Crystal  Space group  Case  Theory  Remark  Electron affinity χ [eV]  experimental value
ZrO2  -  slab cut parallel to the (001) plane, film thickness ~8 Å  DFT-LDA  -  3.70  -
Li2ThBr6  #162  two-dimensional structure, 2 monolayers  r2SCAN+D3(BJ)  -  3.34  -
MgSnGe2O6  #146  two-dimensional structure, 2 monolayers  GGA-PBEsol  doubtful  2.67  -
ordered Cd0.25Zn0.75O  #121  (100)-oriented surface, 9.4 Å thick film  HSEsol  -  6.05  -
CaHOF  #31  (100)-oriented surface, 10.6 Å thick film  HISS  -  1.04  -
Mg6Si2N  #225  (111)-oriented surface, 9.8 Å thick film  r²SCAN  -  3.62  -
BaS3  Aea2  (100) surface, 10.3 Å film  HSE  -  2.71  -
Ba4AsBr5  #71  (100)-oriented surface, 4.9 Å thick film  HSE  -  1.78  -
ceria (CeO2)  -  (311)-oriented surface, 9.8 Å thick film  mTASK  -  2.54  CeO2 (Fm-3m): electron affinity = 4 eV (from conduction band minimum versus vacuum)
MgCu2SiSSe3  #8  (010)-oriented surface, 11.9 Å thick film  r²SCAN  -  3.69  -
Cd5ZnS2Se4  #157  (10-10)-oriented surface, 6.3 Å thick film  HSE  -  3.63  -
YClBr2  C2/m  sheet, 2 layers  HISS  -  3.02  -
AsP3  -  As-site Pb (Pb_As) in a sheet, substitution level 1/12  TASK  doubtful  5.08  -
MgHgZnTe3  #8  (010)-oriented surface, 6.7 Å thick film  r2SCAN+D4  -  3.48  -
CdO  #176  (10-10)-oriented surface, 4.9 Å thick film  HSE  -  4.26  -
LuCuO2  #166  (11-20)-oriented surface, 6.8 Å thick film  r2SCAN+rVV10  -  2.03  -